{"formula": "ScVP (001) surface", "sg": "P4/nmm", "case": "outermost layer Sc, subsurface P", "xc": "r²SCAN", "outer atoms move out from slab middle (Sc) [Å]": -0.09}